DFT results

Formula; Case; Functional; Remark; Result
Si(100)-(2×1):H, one H per surface dimer atom; reaction Si-H* + SiMe3(NMe2) → Si-NMe2* + SiHMe3 (ligand's swap with surface hydrogen), 1.18 nm² supercell; RPBE//r2SCAN+rVV10; not checked against measurements; "activation energy from the adsorbed state 2.32 eV; ΔETS with reactants at infinite separation as reference 2.64 eV; reverse barrier from the adsorbed products 2.21 eV; overall barrier height, largest energy difference between any state and a later, higher one, counting desorption 2.64 eV"
a-Al₂O₃ slab with 7.2 surface OH per nm²; reaction O-H* + RuCp2 → O-Ru(C5H5)* + CpH (RuCp2 = bis(cyclopentadienyl)ruthenium), surface cell area 1.11 nm²; optB88-vdW//r2SCAN+rVV10; "r2SCAN+rVV10 missed its lab check on barriers; one patch of a glass that a learned potential made; the slab has a lower form"; "activation barrier from the adsorbed state 1.99 eV; ΔE‡ relative to the separated reactants 0.97 eV"
alpha-cristobalite SiO₂(101) with a surface Cl concentration of 4.9 atoms nm⁻²; reaction Cl* + BuSH → SBu* + HCl (BuSH = butanethiol), surface cell area 1.63 nm²; rev-vdW-DF2//r2SCAN+rVV10; r2SCAN+rVV10 missed its lab check on barriers; "activation barrier from the adsorbed state 1.35 eV; ΔE‡ relative to the separated reactants 0.98 eV"
2×1 reconstruction of the clean Ge(001) surface; reaction Ge2H6(g) → Ge2H5* + H* (dissociative adsorption) at neighbouring atoms of two dimers in one row (bare Ge and bare Ge), 2.56 nm² supercell; rev-vdW-DF2//r2SCAN+rVV10; r2SCAN+rVV10 missed its lab check on barriers; "activation energy from the adsorbed state 0.50 eV; ΔETS with reactants at infinite separation as reference 0.00 eV; backward reaction barrier 1.32 eV; ΔE‡_overall, largest rise from any state to a subsequent one 0.50 eV"
non-crystalline Si₃N₄ with areal densities of 4.3 fluorine atoms/nm² and 4.3 NH groups/nm²; "etch step (*N)SiF3 + H(g) → *NH + SiF3(g) (H• breaking the last Si-N back bond, from the N side; once the site has reacted with 2 HF), at a site with one Si that starts bonded to F at 1.57, F at 1.58, F at 1.58 and N at 1.67 Å, whose 1.67 Å bond breaks, 1.16 nm² cell"; r2SCAN+rVV10; "this method missed its lab check on barriers; a lower path may exist; its edge-sharing tetrahedra may be unusually reactive; one patch of a glass that a learned potential made; one site of one small amorphous model; semilocal DFT tends to lower or remove radicals' barriers; the surface is metastable, as it has a lower form"; "activation energy from the adsorbed state 1.21 eV; saddle-point energy relative to the separated-reactant asymptote 1.11 eV; reverse barrier from the adsorbed products 1.35 eV; overall activation barrier including desorption (largest uphill energy difference from any state to a later one) 1.21 eV"
amorphous Ta2O5 with 4.7 OH per nm²; reaction RuCp2 → Ru(C5H5)* + C5H5* (RuCp2 = bis(cyclopentadienyl)ruthenium), 1.27 nm² cell; HSE06-D3(BJ)//r2SCAN+rVV10; "r2SCAN+rVV10 missed its lab check on barriers; one patch of a glass that a learned potential made; the saddle may be that of another motion; the slab has a lower form"; "activation barrier from the adsorbed state 2.76 eV; ΔE‡ relative to the separated reactants 1.44 eV"
MgSiO₃ glass; reaction Si-O + HF → Si-F + H-O of one molecule with one Si-O bond, 3-bond average, typical sites; rev-vdW-DF2 on r2SCAN+rVV10 geometries; "barely checked against measurements; a learned potential made the glass; probably about 0.2 eV too low, to judge by coupled cluster on molecules; the search is unsure in glasses with a metal; many such bonds gave no path; at some sites the attacked bond doesn't fully break; at some sites a higher saddle may lie on the way; at some sites it includes the molecule's move from another atom, where it may react more easily"; ETS − E(lowest state of the molecule beside the bond) 1.33 eV
Ru(0001) (clean surface); "reaction AcOH → C2H3O2* + H* (by C-H scission; AcOH = acetic acid), surface cell area 1.01 nm²"; optB88-vdW//r2SCAN+rVV10; r2SCAN+rVV10 missed its lab check on barriers; "activation barrier from the adsorbed state 0.64 eV; ΔE‡ relative to the separated reactants -0.31 eV"
uncovered amorphous HfO₂ surface; ligand transfer O* + TiF4 → O-TiF3* + F*, which hands F to a top Hf atom (originally bonded to 5 O), 1.19 nm² supercell; RPBE//r2SCAN+rVV10; "not checked against measurements; a higher saddle may lie on the way; a ligand has nearly transferred in the adsorbed state; one patch of a glass that a learned potential made"; activation energy from the adsorbed state 0.83 eV
native oxide of molybdenum, modeled as amorphous MoO₃ with 4.1 OH per nm²; reaction O-H* + HfCp(OMe)3 → O-Hf(OMe)3* + CpH (HfCp(OMe)3 = (cyclopentadienyl)trimethoxohafnium), surface cell area 1.46 nm²; rev-vdW-DF2//r2SCAN+rVV10; "r2SCAN+rVV10 missed its lab check on barriers; includes a rearrangement of the surface; one patch of a glass that a learned potential made"; activation barrier from the adsorbed state 0.96 eV
Si₀.₅Ge₀.₅ (100) (2x1, H termination, 1 H/dimer atom); reaction Si-H* + SiH3(NiPr2) → Si-SiH3* + HNiPr2 (ligand exchange on a hydrogen-ended surface), 1.22 nm² supercell; r2SCAN+rVV10; "not checked against measurements; a higher saddle may lie on the way; one random arrangement of the alloy"; "activation energy from the adsorbed state 0.90 eV; ΔETS with reactants at infinite separation as reference 0.45 eV; reverse barrier from an intermediate 0.74 eV; overall barrier height, largest energy difference between any state and a later, higher one, counting desorption 0.90 eV"
adsorbate-free InN(10-10); "reaction NH3(g) → NH2* + H* (dissociative adsorption; NH2 goes to the In atom and H to the N atom) at two bonded surface atoms (bare In and bare N), 1.61 nm² supercell"; RPBE//r2SCAN+rVV10; r2SCAN+rVV10 missed its lab check on barriers; "activation energy from the adsorbed state 0.73 eV; ΔETS with reactants at infinite separation as reference -0.16 eV; backward reaction barrier 1.51 eV"
bare Ir(111); reaction N2H4 → NH2* + NH2* (dissociative adsorption), 1.02 nm² cell; r2SCAN+rVV10; this method missed its lab check on barriers; "activation energy from the adsorbed state 0.35 eV; ΔETS with reactants at infinite separation as reference -1.50 eV; backward reaction barrier 0.41 eV"
clean copper (111) surface; reaction SiH2Cl2 → SiH2Cl* + Cl* (dissociative adsorption), 0.88 nm² supercell; RPBE//r2SCAN+rVV10; r2SCAN+rVV10 missed its lab check on barriers; "activation energy from the adsorbed state 0.54 eV; ΔETS with reactants at infinite separation as reference 1.12 eV; backward reaction barrier 0.75 eV; ΔE‡_overall, largest rise from any state to a subsequent one 1.12 eV"
free sheet of graphene; etch step O3(g) → O (on 2 C) + O2 (near the surface, with no covalent bond to it) (O3 breaking its O-O bond), 1.30 nm² supercell; rev-vdW-DF2//r2SCAN+rVV10; "not checked against measurements; its electronic state is in doubt"; "activation energy from the adsorbed state 0.83 eV; saddle-point energy relative to the separated reactants 0.43 eV; backward reaction barrier 0.90 eV"
otherwise bare GaN(10-10); reaction C2H5* + H* → C2H6(g) (recombinative desorption) at two bonded surface atoms (Ga-C2H5 and N-H), 1.32 nm² supercell; RPBE//r2SCAN+rVV10; r2SCAN+rVV10 missed its lab check on barriers; "ΔE‡ 2.34 eV; reverse barrier from the adsorbed products 1.17 eV"
clean Si(001)-2×1, strained by +1.5% in its plane; reaction Ga (adatom) + Si (top layer) → Ga (top layer) + Si (adatom) (an adatom's exchange into the top layer), 2.44 nm² cell; RPBE//r2SCAN+rVV10; "not checked against measurements; a bare dimer is flat rather than buckled in some state; its electronic state is in doubt; on this stretched face a flat dimer may be lower"; "ΔE‡ 1.45 eV; backward reaction barrier 0.90 eV; ΔE‡_overall, largest rise from any state to a subsequent one 1.47 eV"
(0001) LaF₃ surface; ligand transfer F* + BCl3 → Cl* + BFCl2, which hands Cl to a top La atom (originally bonded to 9 F), 1.33 nm² supercell; rev-vdW-DF2//r2SCAN+rVV10; r2SCAN+rVV10 missed its lab check on barriers; "activation energy from the adsorbed state 0.40 eV; saddle-point energy relative to the separated reactants -0.66 eV; reverse barrier from the adsorbed products 0.35 eV; maximum energy climb along the path through desorption, from any state to a later one 0.41 eV"
GeO₂ glass; reaction Ge-O + HF → Ge-F + H-O of one molecule with one Ge-O bond, at the bond with the lowest-energy activated complex found; r2SCAN+rVV10; "barely checked against measurements; a learned potential made the glass; probably about 0.2 eV too low, to judge by coupled cluster on molecules; the attacked bond doesn't fully break"; ETS − E(lowest state of the molecule beside the bond) 0.41 eV